Simulation summary

Formula; Case; Theory; Remark; Result
hcp Ru(11-20) with 3.8 Cl atoms per nm², deposited at random and annealed; mean of 2 samples, 80 Å² surface cell; LAK + Boltzmann transport; "the same calculation in r2SCAN missed its lab check; the samples are probably one ordered structure"; "complement of the specularity parameter, 1 - p (0 for specular scattering) 0.782; (ρ_film − ρ0)·t/2 for a thick film with two identical surfaces, averaged over current directions 6.00 μΩ cm nm; surface-scattering contribution to the resistivity–thickness product per surface, thick-film limit, current along [0001] 3.07 μΩ cm nm; surface-scattering contribution to the resistivity–thickness product per surface, thick-film limit, current along [1-100] 8.93 μΩ cm nm"
fcc-Al(100) + 1 F adatom/cell; slab supercell with a 128 Å² surface area per side; LAK + Boltzmann transport; the same calculation in r2SCAN missed its lab check; "complement of the specularity parameter, 1 - p (0 for specular scattering) 0.170; Δρ·d per surface, thick-film limit 1.97 μΩ cm nm; per-defect diffuse scattering cross section 13.0 Å²; rise in ρd above the clean-surface value, normalised to one defect per nm² 1.50 μΩ cm nm"
fcc Rh(100) covered by a random lattice gas of Rh adatoms at 0.75 monolayer coverage; configurational average (2 samples), supercell area A = 116 Å²; PBEsol + Boltzmann transport; the same calculation in r2SCAN missed its lab check; "complement of the specularity parameter, 1 - p (0 for specular scattering) 0.836; Δρ·d per surface, thick-film limit 5.60 μΩ cm nm"
bcc Mo(211) with one adsorbed Ti atom per cell; 146 Å² surface cell; PBEsol + Boltzmann transport; the same calculation in r2SCAN missed its lab check; "complement of the specularity parameter, 1 - p (0 for specular scattering) 0.628; (ρ_film − ρ0)·t/2 for a thick film with two identical surfaces, averaged over current directions 7.00 μΩ cm nm; surface-scattering contribution to the resistivity–thickness product per surface, thick-film limit, current along [1-1-1] 6.34 μΩ cm nm; surface-scattering contribution to the resistivity–thickness product per surface, thick-film limit, current along [01-1] 7.65 μΩ cm nm; per-defect diffuse scattering cross section 29.3 Å²; rise in ρd above the clean-surface value, normalised to one defect per nm² 3.27 μΩ cm nm"